Computed values

formula, space group, case, functional, result
monoclinic Ag24SbP7Se32, Cm, -, HSEsol, calculated band gap with SOC 1.27 eV; density ρ 5.86 g/cc; decomposition energy ΔEd (compound minus competing phases) 1 meV per atom
triclinic ordered Zr0.125Ti0.875C2O6, P-1, -, r²SCANh, calculated band gap with SOC 3.28 eV; density ρ 2.72 g/cc; decomposition energy ΔEd (compound minus competing phases) 37 meV per atom
tetragonal ordered Ag2Ga0.875Al0.125BS4, I-4, -, r²SCANh, calculated band gap with SOC 2.84 eV; density ρ 4.65 g/cc; decomposition energy ΔEd (compound minus competing phases) 23 meV per atom
rhombohedral ordered Ba0.8Sr0.2HfO3, R-3m, -, HSE06, calculated band gap with SOC 5.13 eV
monoclinic TiCu8Ge7O8N8, Cm, -, r²SCANh, calculated band gap with SOC 2.16 eV; density ρ 5.05 g/cc; decomposition energy ΔEd (compound minus competing phases) 109 meV per atom
orthorhombic W7Mg16TeO40, Fmm2, -, r²SCANh, calculated band gap with SOC 3.79 eV; density ρ 5.33 g/cc; decomposition energy ΔEd (compound minus competing phases) 78 meV per atom
K16PbSi7Se8S16, Cm, -, HSE06, calculated band gap with SOC 2.29 eV
tetragonal V15TaLu16O64, I-4m2, -, HSE06, calculated band gap with SOC 4.53 eV
tetragonal Ti4Sr3RaO12, I4mm, -, HSE06, calculated band gap with SOC 3.35 eV
tetragonal ordered Cd0.0625Zn0.9375BeTe2, I-4m2, -, HSEsol, calculated band gap with SOC 2.08 eV; density ρ 5.52 g/cc; decomposition energy ΔEd (compound minus competing phases) 26 meV per atom
triclinic Ga7Ag8BTe8S8, P1, -, HSEsol, calculated band gap with SOC 1.60 eV; density ρ 5.66 g/cc; decomposition energy ΔEd (compound minus competing phases) 59 meV per atom
tetragonal ordered Hf3Ge0.125Si0.875O8, P-42m, -, HSE06, calculated band gap with SOC 6.31 eV
orthorhombic Mo7Sc16SeO48, Fmmm, -, r²SCANh, calculated band gap with SOC 2.92 eV; density ρ 4.49 g/cc; decomposition energy ΔEd (compound minus competing phases) 64 meV per atom
monoclinic Al15Zn16SbO16N16, Cm, -, r²SCANh, calculated band gap with SOC 2.85 eV; density ρ 4.78 g/cc; decomposition energy ΔEd (compound minus competing phases) 44 meV per atom
orthorhombic Al24Sc7SbN32, Cmm2, -, r²SCANh, calculated band gap with SOC 0.97 eV; density ρ 3.49 g/cc; decomposition energy ΔEd (compound minus competing phases) 247 meV per atom
monoclinic ordered ZnSiSb0.5As1.5, C2, "gap: G0W0, wavelength: 589, thickness: 500", G0W0@r²SCAN (with r²SCAN's spin-orbit coupling added), calculated band gap with SOC 1.41 eV; calculated direct–fundamental bandgap difference ΔEg with spin-orbit coupling (SOC) 0.00 eV